C_O-H complex near the a-HfO2/a-InGa3Zn2O8 interface (0.1 Å from interface 1 on the amorphous HfO2 side) was studied in DFT-HSE06 (remark: one site in one model; its depth differs with its charge; this method missed its lab check), where its isotropic C-13 hyperfine coupling of the atom with the most spin at charge state +4 equals 98.2 MHz.
interstitial C near the interface of SiO2 on the polar faces of 4H-SiC (model 3) (1.5 Å into the 4H-SiC from interface 1, the Si face, (0001), of 4H-SiC against SiO2, bonded to 2 C + 1 Si at charge +2, bonded to 1 C + 3 Si at charge -2) was studied in DFT-HSE06 (remark: one site in one model; this method missed its lab check), where its isotropic C-13 hyperfine coupling of the atom with the most spin at charge state 0 equals 33.6 MHz.